La3IrPt2 [C2/m] by HSE12s -> density of electronic states g(E) within roughly 0.4 eV on either side of the Fermi level 0.502 states/eV per atom
Al3 La2 Zn2 [Cmcm, No. 63], yttrium-on-lanthanum substitution (Y_La) (12-fold site), 12.5% Y by PBEsol -> density of electronic states g(E) within roughly 0.4 eV on either side of the Fermi level 0.588 states/eV per atom
Ba1 Rh2 Zn2 [I4/mmm, No. 139], neutral rhodium-site vacancy (V_Rh), 25-atom cell by PBEsol -> density of electronic states g(E) within roughly 0.4 eV on either side of the Fermi level 0.491 states/eV per atom
Al1 Mn8 Ti3 [P3m1, No. 156] by optB88-vdW -> density of electronic states g(E) within roughly 0.4 eV on either side of the Fermi level 1.182 states/eV per atom
Hf4 In1 N3 [P63/mmc, No. 194], neutral hydrogen interstitial (H_i), 48-atom cell by HSE06 (remark: doubtful) -> density of electronic states g(E) within roughly 0.4 eV on either side of the Fermi level 0.207 states/eV per atom
Ag1 Rh2 Sc3 [P4/mmm, No. 123], neutral scandium-site vacancy (V_Sc) (13-fold site), 24-atom cell by r²SCAN+SOC -> density of electronic states g(E) within roughly 0.4 eV on either side of the Fermi level 0.542 states/eV per atom
C5 Ti2 V1 Zr2 [R-3m, No. 166] by LDA -> density of electronic states g(E) within roughly 0.4 eV on either side of the Fermi level 0.272 states/eV per atom
Mo1 N1 [P31c, No. 159], hafnium-on-molybdenum substitution (Hf_Mo) (site 1 of 2), 1 in 24 by AM05 -> density of electronic states g(E) within roughly 0.4 eV on either side of the Fermi level 0.407 states/eV per atom